Simulation summary

| crystal | space group | system | method | remark | result |
|---|---|---|---|---|---|
| tetragonal strontium titanium trioxide (100) surface | - | - | r²SCAN | on (100), C next to Ti, H to O and Ti | barrier to splitting gaseous CH4 in r2SCAN 1.2 eV; transition-state energy for splitting CH4 in r2SCAN 1.20 eV |
| tetragonal TiNi6Pt4ZnAl8 (1110) surface | I4/mmm | - | r²SCAN | on (1 1 10), C next to Ti, H to Pt and Ti | barrier to splitting gaseous CH4 in r2SCAN 0.54 eV; barrier to splitting adsorbed CH4 in r2SCAN 0.78 eV; transition-state energy for splitting CH4 in r2SCAN 0.54 eV |
| monoclinic Na4Mg4CoBi3 (001) surface | C2/m | - | r²SCAN | on (001), next to Co | barrier to splitting gaseous CH4 in r2SCAN 0.65 eV; barrier to splitting adsorbed CH4 in r2SCAN 0.74 eV; transition-state energy for splitting CH4 in r2SCAN 0.65 eV |
| trigonal strontium monoxide (SrO) | P-3m1 | (01-13)-oriented surface | r²SCAN | on (01−13), C next to Sr, H to O and Sr | barrier to splitting gaseous CH4 in r2SCAN 0.09 eV; barrier to splitting adsorbed CH4 in r2SCAN 0.33 eV; transition-state energy for splitting CH4 in r2SCAN 0.09 eV |
| tetragonal ZnTh2N2 (001) surface | I4/mmm | - | r²SCAN | on the Th side of (001), next to Th | barrier to splitting gaseous CH4 in r2SCAN 0.84 eV; transition-state energy for splitting CH4 in r2SCAN 0.84 eV; energy of CH4's fragments side by side in r2SCAN -0.67 eV |
| cubic Ta6FeIr (111) surface | Pm-3 | - | r²SCAN | on (111), next to Ta | barrier to splitting gaseous CH4 in r2SCAN 0.28 eV; energy of CH4's fragments side by side in r2SCAN -1.08 eV |
| rhombohedral NiB4 (10-11) surface | R-3m | - | r²SCAN | on (10−11), next to B | barrier to splitting gaseous CH4 in r2SCAN 0.81 eV; energy of CH4's fragments side by side in r2SCAN -1.33 eV; transition-state energy for splitting CH4 in r2SCAN 0.81 eV |
| trigonal LiMg2IrAg2 (01-12) surface | P-3m1 | - | r²SCAN | on (01−12), next to Ir | barrier to splitting gaseous CH4 in r2SCAN 0.86 eV; transition-state energy for splitting CH4 in r2SCAN 0.86 eV; energy of CH4's fragments side by side in r2SCAN 0.16 eV |
| cubic ScZr3Ru4Te4 (110) surface | P-43m | - | r²SCAN | on the ScZrRu2Te2 side of (110), C next to Ru and Zr, H to Ru | barrier to splitting gaseous CH4 in r2SCAN 0.29 eV; barrier to splitting adsorbed CH4 in r2SCAN 0.54 eV; transition-state energy for splitting CH4 in r2SCAN 0.29 eV |
| hexagonal distrontium germanide (Sr2Ge) | P-62m | (10-10)-oriented surface | r²SCAN | on (10−10), C next to Sr, H to Ge and Sr | barrier to splitting gaseous CH4 in r2SCAN 0.98 eV; barrier to splitting adsorbed CH4 in r2SCAN 1.10 eV; transition-state energy for splitting CH4 in r2SCAN 0.98 eV |
| orthorhombic Rh2GaAs (101) surface | Pmn2_1 | - | r²SCAN | on the As side of (101), next to Rh | barrier to splitting gaseous CH4 in r2SCAN 1 eV; transition-state energy for splitting CH4 in r2SCAN 1.00 eV; energy of CH4's fragments side by side in r2SCAN 0.89 eV |
| orthorhombic Y5Rh2Pt2 (010) surface | Pnma | - | r²SCAN | on (010), C next to Y, H to Rh and Y | barrier to splitting gaseous CH4 in r2SCAN 0.97 eV; barrier to splitting adsorbed CH4 in r2SCAN 1.08 eV; transition-state energy for splitting CH4 in r2SCAN 0.97 eV; energy of CH4's fragments side by side in r2SCAN -0.29 eV |
| orthorhombic CaY2O4 (130) surface | Cmcm | - | r²SCAN | on (130), C next to Y, H to O and Y | barrier to splitting gaseous CH4 in r2SCAN 0.68 eV; barrier to splitting adsorbed CH4 in r2SCAN 0.87 eV; transition-state energy for splitting CH4 in r2SCAN 0.68 eV |
| cubic Y2NiRu (110) surface | Fm-3m | - | r²SCAN | on (110), C next to Ru and Y, H to Ru | barrier to splitting gaseous CH4 in r2SCAN 0.28 eV; barrier to splitting adsorbed CH4 in r2SCAN 0.42 eV; transition-state energy for splitting CH4 in r2SCAN 0.28 eV |
| β-zirconium monosilicide (111) surface | - | - | r²SCAN | on (111), C next to Zr, H to Si and Zr | barrier to splitting gaseous CH4 in r2SCAN 0.95 eV; transition-state energy for splitting CH4 in r2SCAN 0.95 eV; energy of CH4's fragments side by side in r2SCAN 0.45 eV |
| tetragonal LaRuSi (001) surface | P4/nmm | - | r²SCAN | on (001), C next to La, H to La and Si | barrier to splitting gaseous CH4 in r2SCAN 1.09 eV; barrier to splitting adsorbed CH4 in r2SCAN 1.20 eV; transition-state energy for splitting CH4 in r2SCAN 1.09 eV; energy of CH4's fragments side by side in r2SCAN 0.26 eV |